orthorhombic Ti₆GaSb in No. 38, (001) slab, slab: large; DFT (r2SCAN); adsorption energy of F by r2SCAN: -2.751 eV
orthorhombic HfRhGe in No. 62, (101) slab, slab: large; DFT (r2SCAN); adsorption energy of F by r2SCAN: -2.476 eV
orthorhombic HfZrIr in No. 69, slab: large; DFT (r2SCAN); adsorption energy of F by r2SCAN: -2.803 eV
orthorhombic HfCoAs in No. 62, (210) slab; DFT (r2SCAN); adsorption energy of F by r2SCAN: -1.925 eV
tetragonal Cr₃B₂ in No. 127, (001) slab, slab: large; DFT (r2SCAN); adsorption energy of F by r2SCAN: -1.845 eV
cubic Ti₂C in No. 227, (100) slab; DFT (r2SCAN); adsorption energy of F by r2SCAN: -2.644 eV
orthorhombic MoFeB in No. 62, (210) slab; DFT (r2SCAN); adsorption energy of F by r2SCAN: -1.031 eV
tetragonal Mn₂Fe in No. 139, (103) slab; DFT (r2SCAN); adsorption energy of F by r2SCAN: -1.571 eV
orthorhombic TaCoB₂ in No. 62; DFT (r2SCAN); adsorption energy of F by r2SCAN: -1.512 eV
HfCuAl in Amm2, (100) surface; DFT (r2SCAN); adsorption energy of F by r2SCAN: -2.314 eV
Zr2Be3Si in Fmmm; DFT (r2SCAN); adsorption energy of F by r2SCAN: -2.654 eV
orthorhombic ZrInSn in No. 63, (131) slab, slab: large; DFT (r2SCAN); adsorption energy of F by r2SCAN: -1.968 eV
Cu13Ge2 in C2/m, slab: large; DFT (r2SCAN); adsorption energy of F by r2SCAN: -0.435 eV
tetragonal HfTiSb in No. 139, (001) slab, slab: large; DFT (r2SCAN); adsorption energy of F by r2SCAN: -2.325 eV
tetragonal ZrFe₂Si₂ in No. 139, (001) slab; DFT (r2SCAN); adsorption energy of F by r2SCAN: -2.512 eV
orthorhombic MnFeB₂ in No. 38, (111) slab; DFT (r2SCAN); adsorption energy of F by r2SCAN: -0.794 eV
trigonal Zr₆CO₂ in No. 162, (0001) slab; DFT (r2SCAN); adsorption energy of F by r2SCAN: -2.925 eV
hexagonal AcCu₃ in No. 194, (101̄0) slab; DFT (r2SCAN); adsorption energy of F by r2SCAN: -2.762 eV
orthorhombic Ti₃W₂MoB₄ in No. 38; DFT (r2SCAN) (remark: −3.68 eV on another face); adsorption energy of F by r2SCAN: -2.536 eV
half-Heusler TiFeSb, (111) slab; DFT (r2SCAN); adsorption energy of F by r2SCAN: -2.372 eV
Zr5Sn4 in P63/mcm, (0001) surface, slab: large; DFT (r2SCAN); adsorption energy of F by r2SCAN: -2.726 eV
monoclinic Zr₈C₂O in No. 12, (100) slab, slab: large; DFT (r2SCAN); adsorption energy of F by r2SCAN: -2.784 eV
tetragonal Hf₂Al₅Ge in No. 123, (112) slab, slab: large; DFT (r2SCAN); adsorption energy of F by r2SCAN: -2.273 eV
hexagonal Cu₃Si in No. 194; DFT (r2SCAN) (remark: −1.00 eV on another face); adsorption energy of F by r2SCAN: -0.655 eV